DFT results

rock-salt lanthanum monosulfide by r²SCAN -> density of states within about 0.2 eV of the Fermi level 0.553 states/eV per atom, mean Fermi velocity 7.238 10⁵ m/s
AuBNI (space group P3m1) by AM05 -> calculated band gap 0.00 eV